monoclinic copper titanium selenide Cu₂TiSe₃ (space group No. 11); r2SCAN+rVV10 shifted to the HSE06 gap; zero-frequency electronic refractive index 3.41; ε_inf 11.7; RI at 589 nm 3.86; birefringence Δn at long wavelengths 0.996; birefringence at a wavelength of 589 nm 1.503; threshold energy for direct absorption of 1 per micrometer 0.94 eV
orthorhombic intermetallic La₂MgGa₃ (space group No. 69); r²SCAN; density of electronic states at ε_F 0.63 per eV per atom
trigonal Ca10 O26 P6 (space group No. 147); r²SCAN; m_e* (∥ ab) 7.7 m0; m_e*[001] 0.79 m0
6H-PbI₂; r2SCAN+rVV10; conduction-band effective mass 0.39 m0
rhombohedral intermetallic LaMgAu₄Sn₂ (space group No. 166); r²SCAN; absolute value of eQV_zz/h at the magnesium nucleus 3.85 MHz; highest nuclear quadrupole resonance frequency of magnesium 1.15 MHz; principal EFG component V_zz at the Sn site 2.64 ×10²¹ V/m²; Sn-site field-gradient asymmetry parameter 0.00
LaYS3 (space group Pnma); r2SCAN+rVV10; elastic stiffness C11 153 GPa; elastic stiffness C12 54.3 GPa; elastic stiffness C13 61.4 GPa; elastic stiffness C22 97.7 GPa; elastic stiffness C23 45.5 GPa; elastic stiffness C33 94.9 GPa
SrAu4 (space group I4/mmm); r²SCAN; Sr 4d projected DOS at the Fermi level (states/eV per Sr atom) 0.33; Au 5d projected DOS at the Fermi level (states/eV per Au atom) 0.070
Sr3Ca12Al (space group P4/mmm); r²SCAN; formation enthalpy 0.00 eV/atom
SrGa2Te4 (space group Cccm); r2SCAN+rVV10; elastic stiffness C44 10.9 GPa; elastic stiffness C55 17.0 GPa; elastic stiffness C66 21.5 GPa
cubic calcium ruthenium germanide Ca₃Ru₄Ge₄ (space group No. 217); r²SCAN; bare plasma frequency ω_pl 1.97 eV; root mean square (RMS) electron velocity on the Fermi surface 2.99 ×10⁵ m/s; ρλ 39.5 ×10⁻¹⁶ Ω m²
rhombohedral calcium tin nitride CaSnN₂ (space group No. 166); r²SCAN; ratio of bulk modulus to shear modulus 1.53; v_l 7.06 km/s; S-wave velocity V_S 4.17 km/s; average sound velocity 4.62 km/s; T_D 584 K; κ_min 1.5 W/m-K
tetragonal intermetallic ScZr₄Pd₅ (space group No. 123); r²SCAN; 450 nm reflectance 28 %; 550 nm reflectance 55 %; 633 nm reflectance 71 %; 650 nm reflectance 73 %
cubic holmium osmium silicide Ho₃Os₄Si₁₃ (space group No. 223); r²SCAN; bare plasma frequency ω_pl 1.92 eV; root mean square (RMS) electron velocity on the Fermi surface 2.93 ×10⁵ m/s; ρλ 40.4 ×10⁻¹⁶ Ω m²
rhombohedral intermetallic Sc₄RhCu₂Ag (space group No. 166); r²SCAN; bulk modulus K 105 GPa
cubic intermetallic Hf₆Ni₇Ga₁₆ (space group No. 225); r²SCAN; 4p-projected electron count per Ga site in the occupied bands 2.3; band center ε_4p − E_F of occupied Ga states -4.30 eV
hexagonal lanthanum nickel indium sulfide La₃NiInS₇ (space group No. 173); r²SCAN; calculated direct band gap deformation potential ∂E_g,dir/∂ln V 0.94 eV; slope of ln(magnetic moment) vs. ln(volume) 0.08; bulk modulus 55.7 GPa